Computed values

MACE-MPA-0 (machine-learned potential) gives CoCuAl4 (C2/m) a bulk modulus B of 125 GPa.

HSE06 predicts that Mg3SnSe4 (I-42m) has a calculated direct gap E_g,dir of 2.377 eV.

HSE06+D3 predicts that ZrAs2O6F2 (P-3m1) (remark: doubtful: it relaxed to a cell whose proportions differ from the given one's by over 8%) has a calculated energy band gap of 5.87 eV.

r2SCAN gives Ca3SnF2 (Cmcm) (pressure: 0.5 GPa) an atomic volume of 22.7 Å³ per atom.